r²SCAN predicts that Ga<sub>5</sub>MnV in Cmmm, #65 has a net magnetic moment of 0.4 μB/atom.